Calculated properties

underdense amorphous InGaZnO$_4$ of density 5.24 g/cm³, In atom (bonded to 4 O and 1 H; to 5 O without the defect; 2.09 Å from the defect) at an O vacancy with one H 3.7 Å away (charge -1; as H on metal; the missing O was bonded to 1 In and 2 Zn; the metals nearest to the vacant site are In at 1.7 Å, Zn at 1.8 Å, Zn at 1.9 Å, Zn at 2.5 Å and Zn at 3.2 Å) by r²SCAN (remark: not checked against measurements; a learned potential made the glass; metals trap two of the electrons, and in HSE06 such forms are almost never as stable as charge +1; without the cell's charged background, about 0.2 eV higher per unit of positive charge; with the core hole its sign may differ) -> initial-state indium 1s core-electron binding energy minus its mean value in the film without defects 0.29 eV, initial-state chemical shift of the In 1s XPS binding energy from the same atom's defect-free value 0.22 eV
amorphous InZnO_x (In/Zn = 1/5), O atom (neighbours Zn at 1.92 Å (which has 4 O), Zn at 2.01 Å (4 O), Zn at 2.03 Å (4 O), Zn at 2.18 Å (5 O)), quenched structure 5, no defects, broadening of 1 eV, energy axis shifted so the ZnO peak matches experiment by r2SCAN with half a core hole (remark: not checked against measurements; a learned potential made the glass) -> peak absorption cross section at the oxygen K edge (1st peak out of 4) 1.07 Mb, cross section at the 2nd of 4 maxima in the O K-edge NEXAFS 1.07 Mb, σ$_{abs}$ at the 3rd of 4 O K-edge peaks 0.64 Mb, oxygen K-edge X-ray absorption cross section at peak 4 of 4 0.57 Mb
H-capped Ge(111) (every first-layer Ge bearing a single H), ordered monolayer of the alkene C6H12 (Ge-H* + R-CH=CH2 → Ge-CH2CH2R*, R = butyl) by BEEF-vdW on rev-vdW-DF2 geometries (remark: this kind of calculation missed its lab check) -> preferred areal density based on per-molecule energy (3.61 versus 4.81) 3.61 molecules/nm²
pristine RuO$_2$(110), ordered monolayer of C6H6O (R-OH → RO* + H*, R = phenyl, H* on a surface anion), molecules packed at 3.4 per nm², 2 to a cell by r2SCAN+rVV10 on rev-vdW-DF2 geometries (remark: this kind of calculation missed its lab check; r2SCAN+rVV10's magnetism here may be an artefact; such changes were mostly too negative; without spin, though the layer may be magnetic) -> work function shift relative to the uncoated surface -0.78 eV
wurtzite AlN [P6$_3$mc], (Zn$_{\mathrm{Al}}$–Zr$_{\mathrm{Al}}$) defect complex, charge +1, spin 1/2, about Cs symmetry, nucleus: Zr with 5 N at 2.03 to 2.93 Å, part of the defect, 4.98 Å from the atom with the most spin by r2SCAN on HSE06 geometries (remark: the isotropic part is numerically unsure by about 3 MHz; the isotropic part lacks core polarization; in a test radical the isotropic part was over 25% off the all-electron value) -> isotropic hyperfine parameter a for zirconium-91 -11.3 MHz
CoSi [P2$_1$3], B20 structure, loaded in tension along [111] under uniaxial stress by r²SCAN -> length of the most stretched Co–Si bond at 27.5% tensile strain 2.955 Å, length of the most stretched Co–Si bond at 30% tensile strain 3.097 Å
gas-phase conversion of InCl$_3$ to In(CH$_3$S)Cl$_2$ via protonolysis by CH$_3$SH with release of HCl by transition-state theory with Eckart tunneling on CCSD(T)//ωB97X-D3(BJ) (remark: the same calculation in ωB97M-V missed its lab check on rates; its basis overbinds saddles with such heavy atoms, so the barrier is probably too low) -> log10 rate constant (cm3 molecule-1 s-1, 100 °C, high-P limit) -13.5, log10 rate constant (cm3 molecule-1 s-1, 200 °C, high-P limit) -13.7, log10 rate constant (cm3 molecule-1 s-1, 300 °C, high-P limit) -13.7, log10 rate constant (cm3 molecule-1 s-1, 400 °C, high-P limit) -13.7
bare monoclinic HfO2(-111), Si atom (bonded to O and 3 C) of intact adsorbed SiMe3(OMe), coverage 0.76 per nm² by PBEsol ΔSCF on r2SCAN+rVV10 geometries (remark: not checked against measurements) -> core-level Si 2p3/2 binding-energy shift (relative to Si bonded to O and 3 C in gaseous SiMe3(OMe)) 0.43 eV